Crystal  Symmetry  Functional  Volume [Å³ per atom]
Ag3Au6Ge (silver gold germanide)  No. 11  r2SCAN meta-GGA  17.5
TlCuPuBr6 (thallium copper plutonium bromide)  No. 15  r2SCAN+U+rVV10  32.8
NbPt6Al intermetallic  No. 123  r2SCAN meta-GGA  15.2
Pd8Sb2Se  No. 12  r2SCAN meta-GGA  16.7
Sr8P5I  No. 82  r2SCAN+rVV10  29.2
Ti2Mn3Ga intermetallic  No. 194  r2SCAN meta-GGA  14.6
LaGa2Sb (lanthanum gallium antimonide)  No. 123  r2SCAN meta-GGA  24.2
Fe2ScOsO8 (iron scandium osmium oxide)  No. 65  r2SCAN+U  11.0
Na6BaI8  Fm-3m  r2SCAN+rVV10  36.1
NaTl2SbBr6  No. 14  r2SCAN+rVV10  32.0
ThRu4As12 (thorium ruthenium arsenide)  No. 204  r2SCAN meta-GGA  18.3
SrYPd4In2  P-6m2  r2SCAN meta-GGA  21.7